Calculated properties

| Formula | Space group | Case | Theory | Smallest-magnitude principal value of the ¹⁴N hyperfine tensor [MHz] | Principal component of A(¹⁴N) with the second-largest magnitude [MHz] | Largest-magnitude principal value of the ¹⁴N hyperfine tensor [MHz] | Core polarisation term of the ¹⁴N isotropic HFCC [MHz] |
|---|---|---|---|---|---|---|---|
| wurtzite GaN | P63mc | Cd on Ga's site next to Zn on Ga's site, charge 0, spin 1, about C1 symmetry, nucleus: N with 3 Ga at 1.94 to 1.95 Å and 1 Cd at 2.23 Å, 3.57 Å from the atom with the most spin | HSE | -2.56 | -3.44 | 32.4 | -12.5 |
| cubic boron nitride | - | C-S pair (C_N–S_N), charge +1, spin 1/2, about Cs symmetry, nucleus: N with 4 B at 1.55 to 1.58 Å, 2.56 Å from the atom with the most spin | HSE | 3.65 | 3.68 | 16.0 | -3.78 |
| wurtzite aluminium nitride | P63mc | Ge-Zr pair (Ge_Al–Zr_Al), charge -1, spin 1/2, about Cs symmetry, nucleus: N with 3 Al at 1.86 to 1.90 Å and 1 Ge at 2.00 Å, 2.95 Å from the atom with the most spin | HSE | 0.12 | 0.87 | 3.27 | -0.90 |